r²SCAN run on tetragonal thorium plutonium hydride (ThPu4H10) (space group #139) finished: net magnetization = 0.00 μB per atom
r²SCAN run on La2NiZnC (space group P4/mmm) finished: unscreened plasma frequency = 4.29 eV, r.m.s. Fermi speed = 4.48 ×10⁵ m/s, resistivity–mean free path product (ρλ) = 12.6 ×10⁻¹⁶ Ω m², lowest plasma frequency ωp = 3.77 eV, maximum plasma energy ħω_p = 5.19 eV, figure of merit ρλ along the optimal transport axis = 8.25 ×10⁻¹⁶ Ω m²
r²SCAN+rVV10 run on SrAgAs (space group I41md) finished: density of electronic states at εF = 0.028 per eV per atom
r²SCAN+U run on Cs2Cu3IrF12 (space group R-3m) finished: mean Bader atomic volume of cesium = 37.8 Å³, mean Bader atomic volume of copper = 9.1 Å³, mean Bader atomic volume of iridium = 12.3 Å³, mean Bader atomic volume of fluorine = 14.5 Å³
r²SCAN run on Cs2KPaSe4 (space group P2/m) finished: band gap Eg neglecting spin-orbit coupling (r2SCAN) = 1.39 eV
r²SCAN+U run on LiAcPuO5 (space group C2/c) finished: formation enthalpy = -2.96 eV/atom
r²SCAN run on orthorhombic palladium rhodium telluride (PdRhTe3) (space group #36) finished: density of electronic states at εF = 0.63 per eV per atom
r²SCAN run on tetragonal Y-Pd-Sn compound YPd14Sn (space group #123) finished: unscreened plasma frequency = 3.61 eV, r.m.s. Fermi speed = 2.83 ×10⁵ m/s, resistivity–mean free path product (ρλ) = 12.4 ×10⁻¹⁶ Ω m², lowest plasma frequency ωp = 3.17 eV, maximum plasma energy ħω_p = 3.80 eV, figure of merit ρλ along the optimal transport axis = 11.5 ×10⁻¹⁶ Ω m²